Sc3Co6Cd2In (space group C2/m) by r²SCAN → cell volume per atom 15 A^3/atom
Mo2AlNi (space group Cmmm) by HSE → spin polarisation near the Fermi level -6.82 %, highest spin moment of any atom 0.599 μ_B
MnNiAl (space group P4/nmm) by rMS-RPBEl → computed energy gap 0.0 eV
Li3AgCl4 (space group R3m) by r²SCAN → softest optical mode frequency at q = 0 (negative if unstable) 21.14 cm^-1
TlScCdF6 (space group P312), lattice fixed to that of CsScCdF6 by r2SCAN+SOC → computed energy gap 5.2 eV
ordered Cs0.5Rb0.25K0.25I (space group Cmmm) by GGA-PBEsol → electron band mass 0.34 m_0
SbNTe (space group P21/c), +3% biaxial strain in the (001) plane by PET-OMat-S+D3(BJ) (machine-learned potential) (remark: doubtful: it relaxed to a cell whose proportions differ from the given one's by over 8%) → cell volume per atom 35 A^3/atom
Sc3NiPt2 (space group P-3m1) by LDA → cell volume per atom 16 A^3/atom
PdAg5 (space group Cmmm), +2.4% biaxial strain parallel to (100) by HSE → computed energy gap 0.0 eV
K3VO4 (space group I-42m), +2% biaxial strain in the (001) plane, other dimensions held by HSE → computed lowest direct bandgap 5.098 eV
CsKBiF6 (space group P3m1) by SevenNet-0 (machine-learned potential) → frequency of the highest optical mode at Γ in the computed cell 440.1 cm^-1
ScHfMo4 (space group F-43m), pressure: 10 GPa by PBEsol+DMFT → largest local d moment surviving at long times in the paramagnet 0.078 μ_B, maximum instantaneous local moment of a d shell 1.760 μ_B, quasiparticle mass enhancement 1/Z 1.061